DFT results

SOGGA11 predicts that tetragonal tungsten digermanide in I4/mmm has a V/N of 16 Å³ per atom.
r²SCAN predicts that cubic cesium silver iridium chloride Cs₂AgIrCl₆ in Fm-3m has a V/N of 27 Å³ per atom.
PET-MAD-S 1.6 (machine-learned potential) gives Sc6AsP2S3 in C2/m a V/N of 19 Å³ per atom.
r2SCAN+SOC predicts that Cu7Ga in Fm-3m has a V/N of 12 Å³ per atom.